First-principles data

When LiSrP (space group R-3m) is calculated with r²SCAN, the density is 2.582 g/cm³, the mean distance to the nearest neighbour is 2.811 Å, the lattice constant a is 4.515 Å, the lattice constant c is 27.44 Å and the mean distance from the Li site to its 6 nearest neighbours is 2.616 Å.
When Zr₆GaSi (space group #200) (constrained to the Nb₆GaSi lattice) is calculated with PBEsol, the electron-phonon coupling constant λ is 1.084 and the electrons' mean free path at 300 K is 1.634 nm.
We ran PBEsol on Cs₂NaTaTe₃Se (space group #8) and found that its formation energy is -0.79 eV/atom.
When ZrSn3O8 (space group I-42m) is calculated with SevenNet-0 (machine-learned potential) (remark: doubtful: the cell and its end members may not have kept one structure), the energy of mixing from ZrO2 and SnO2 in the P42/nmc structure is -5.455 meV/atom.
We ran r²SCAN on SnSe₂ (space group #227) and found that its formation energy is -0.42 eV/atom. In the lab, SnSe2 (P-3m1) shows a formation enthalpy of -124.7 kJ/mol (298 K).
We ran rMS-RPBEl on PtNi2Ga (space group I-4m2) and found that its volume is 12.5 Å³/atom.
When Ag₂CdGeSeTe₃ (space group #8) is calculated with r²SCAN, the formation energy is -0.24 eV/atom.
When In₂AlGaN₃Sb (space group #8) is calculated with PBEsol, the lowest optical phonon at the zone centre (negative if imaginary) is 58.10 cm⁻¹.
When RhAl₃ (space group #223) is calculated with LAK (remark: doubtful: it includes the strain energy of another functional's geometry), the formation energy is -0.62 eV/atom.
We ran HSE06 on TaRuPtPd (space group #47) (remark: doubtful: differences from other cells or methods may come from unequal k-meshes, smearings or other settings; without LO-TO splitting) and found that its highest zone-center phonon frequency is 230 cm-1.
We ran PET-MAD-S 1.6 (machine-learned potential) on Al₃As₂Sb (space group #156) (under biaxial strain of -1% in the (0001) plane) and found that its volume is 24.7 Å³/atom.
When Pt2P3N (space group P21) (-1.5% uniaxial strain along [010]) is calculated with r²SCAN, the lattice constant a is 5.544 Å, the lattice constant b is 5.454 Å, the lattice constant c is 5.587 Å, the density is 9.773 g/cm³, the mean distance to the nearest neighbour is 2.036 Å and the shortest distance from Pt to its first shell of neighbours is 2.307 Å.
When ordered CaSe₀.₈Te₀.₂ (space group #87) is calculated with HSE06, the calculated band gap is 2.84 eV.
We ran PET-OMAD-S (machine-learned potential) on ordered AlP₀.₂₅As₀.₂₅Sb₀.₅ (space group #160) (remark: without LO-TO splitting) and found that its highest zone-center phonon frequency is 415 cm-1.
We ran LDA on Co₇Au (space group #225) and found that its density of states within about 0.2 eV of the Fermi level is 1.206 states/eV per atom, its spin polarisation near the Fermi level is -71.11 % and its largest spin moment on one atom is 1.596 μB.
When V6Pd2CuAu (space group Amm2) is calculated with vdW-DF2, the formation energy is -0.11 eV/atom.